When Al incorporated on the Ge sublattice (Al(Ge)) in post-perovskite MgGeO3 is calculated with r2SCAN with HSE06 band edges (remark: further charges may be stable), the number of unpaired electrons per defect of charge 0 is 1 and the number of unpaired electrons per defect of charge -1 is 0.00.
We ran r2SCAN with HSE06 band edges on Zr on Y's site in YPS4 (space group I41/acd) (site 8a at 0 0.25 0.38) and found that its number of unpaired electrons per defect of charge +1 is 0.00, its number of unpaired electrons per defect of charge 0 is 1, its number of unpaired electrons per defect of charge -1 is 0.00 and its number of unpaired electrons per defect of charge -3 is 0.00.